r²SCAN predicts that rock-salt LiBr [Fm-3m] (at 1 GPa) (remark: doubtful) has a harmonic average of the effective mass of holes over crystal directions of 0.894 m_0.
r²SCAN gives Ga3AlN4 [Pm] (at 16 GPa) a harmonic average of the effective mass of holes over crystal directions of 0.566 m_0.
PBEsol predicts that CdZn5SeTe5 [P3m1] (biaxially strained by +1.6% in the (11-20) plane) (remark: doubtful: the gap is so narrow that the bands may be inverted) has a harmonic average of the effective mass of holes over crystal directions of 0.212 m_0.
PBEsol gives a two-dimensional (2D) nanosheet of Hf2SnS3Se3 (biaxial in-plane strain ε = +1.5%) a harmonic average of the effective mass of holes over crystal directions of 0.237 m_0.
r²SCAN+rVV10 gives MoSnS4 [P-6m2] (remark: doubtful: the gap is so narrow that the bands may be inverted) a harmonic average of the effective mass of holes over crystal directions of 0.930 m_0.
RPBE predicts that Cu2CdSiSe4 [I-4] (+1.2% biaxial strain in the (001) plane) has a harmonic average of the effective mass of holes over crystal directions of 0.260 m_0.
PBEsol gives AlGaN2 [Cm] a harmonic average of the effective mass of holes over crystal directions of 0.599 m_0.
PBEsol predicts that Sr2HfZrO6 [Amm2] (remark: doubtful) has a harmonic average of the effective mass of holes over crystal directions of 1.308 m_0.
RPBE gives Mg5CdO6 [P2/m] a harmonic average of the effective mass of holes over crystal directions of 1.166 m_0.
PBE gives MgSnN2 [I-42d] a harmonic average of the effective mass of holes over crystal directions of 0.344 m_0, a Hill-averaged shear modulus GH of 59.73 GPa, an E_Hill of 153.8 GPa, an elastic stiffness c11 of 160.4 GPa and an elastic stiffness c12 of 95.10 GPa.
PBE gives Sc4InN5 [I4/mmm] (biaxially strained by +1.5% in the (001) plane) (remark: doubtful: the gap is so narrow that the bands may be inverted) a harmonic average of the effective mass of holes over crystal directions of 0.364 m_0.
PBEsol+D3 gives Ba2BiSbO6 [Fm-3m] (biaxially strained by +2.4% in the (001) plane) a harmonic average of the effective mass of holes over crystal directions of 0.661 m_0, a total energy per atom referenced to zero strain of 16.33 meV atom⁻¹ and a mean in-plane stress σ∥ (positive = tensile) of 6.488 GPa.
LDA predicts that AlN [P63/mmc] has a harmonic average of the effective mass of holes over crystal directions of 1.905 m_0.
PBE gives Ge3Sn3N8 [Cc] (remark: doubtful) a harmonic average of the effective mass of holes over crystal directions of 1.644 m_0.
LAK predicts that phenacite-type Ge3N4 (remark: doubtful) has a harmonic average of the effective mass of holes over crystal directions of 5.715 m_0.
PBE gives HfZrO4 [R-3m] a harmonic average of the effective mass of holes over crystal directions of 0.718 m_0.